Within PBEsol, a sheet of TiVSe2Te2 (-1% biaxial strain in its plane) (remark: doubtful) is found to have a workfunction of 4.65 eV.
A freestanding sheet of TiTe2 (titanium ditelluride) was studied in PBE, where its workfunction equals 4.71 eV.
A sheet of Ga2Ge2S5 was studied in vdW-DF, where its workfunction equals 5.49 eV.
Within r2SCAN, a freestanding sheet of MoSnTe4 is found to have a workfunction of 4.99 eV.
A sheet of Nb2S3Se (on the lattice of Mo2S3Se) was studied in PBE (remark: doubtful), where its workfunction equals 5.83 eV.
Within LDA, a sheet of HfZrMoSe6 is found to have a workfunction of 5.54 eV.
A freestanding sheet of GeSe8V3 (+1.2% biaxial strain in its plane) was studied in PBE, where its workfunction equals 5.31 eV.
Within PBE, a sheet of TaS2 (-1.5% biaxial strain in its plane) is found to have a workfunction of 5.92 eV.
A freestanding sheet of Se4SnZr (-2.4% uniaxial strain in its plane, at right angles to a shortest lattice vector) was studied in PBEsol, where its workfunction equals 5.88 eV.
A freestanding sheet of S3SeV2 was studied in LDA (remark: doubtful), where its workfunction equals 5.40 eV.
Within MS2, a freestanding sheet of Ga2SeTe2 (remark: doubtful) is found to have a workfunction of 5.10 eV.
Within PBE, a sheet of TaWS4 (+2.25% uniaxial strain in its plane, at right angles to a shortest lattice vector) is found to have a workfunction of 5.83 eV.
Within PBE, a freestanding sheet of CoNbTe2 (-2% biaxial strain in its plane) is found to have a workfunction of 4.24 eV.
A sheet of TlP was studied in r2SCAN, where its workfunction equals 5.51 eV.
Within HSEsol, a freestanding sheet of SSe2Sn2Te (+1.5% biaxial strain in its plane) (remark: doubtful) is found to have a workfunction of 5.62 eV.
Within PBE, a freestanding sheet of Br2Ca2CuO2 (+2.4% biaxial strain in its plane) is found to have a workfunction of 5.77 eV.
Within PBEsol, a freestanding sheet of HfNbSe4 is found to have a workfunction of 5.01 eV.
Within PBE, a freestanding sheet of Nb2Se3Te (remark: doubtful) is found to have a workfunction of 5.40 eV.
A sheet of Si was studied in WC, where its workfunction equals 4.64 eV.
Within PBEsol+SOC, a freestanding sheet of NbTe2 (niobium ditelluride) (-1.2% biaxial strain in its plane) is found to have a workfunction of 5.01 eV.
Within LDA, a freestanding sheet of MoReS4 (-0.5% uniaxial strain along a shortest lattice vector) is found to have a workfunction of 4.75 eV.
A freestanding sheet of Ga2InSb3Te9 was studied in revTPSS (remark: doubtful), where its workfunction equals 4.95 eV.
A freestanding sheet of Ru3Se4 was studied in PBEsol, where its workfunction equals 4.25 eV.
Within PBEsol, a freestanding sheet of CuO2Sn (+1% uniaxial strain along a shortest lattice vector) (remark: doubtful) is found to have a workfunction of 5.20 eV.
A freestanding sheet of Se4SnV was studied in WC, where its workfunction equals 5.64 eV.
A freestanding sheet of CuNiO4 (+1% biaxial strain in its plane) was studied in PBE+U, where its workfunction equals 7.97 eV.
A freestanding sheet of ZrTe5 (zirconium pentatelluride) (+2.25% biaxial strain in its plane) was studied in HSE06 (remark: doubtful: the step to a band edge, which was taken from another method's bands, may not hold here), where its workfunction equals 4.59 eV.
Within PBEsol, a freestanding sheet of TaIrTe4 (tantalum iridium telluride) (-0.5% biaxial strain in its plane) is found to have a workfunction of 4.40 eV.
Within PBE, a freestanding sheet of CrNbTe4 (+2% biaxial strain in its plane) is found to have a workfunction of 4.77 eV.
Within PBEsol, a freestanding sheet of AlInSeTe2 (remark: doubtful) is found to have a workfunction of 5.37 eV.
A freestanding sheet of O4TaW was studied in RPBE, where its workfunction equals 6.95 eV.
A freestanding sheet of STe3Ti2 was studied in LDA (remark: doubtful), where its workfunction equals 5.18 eV.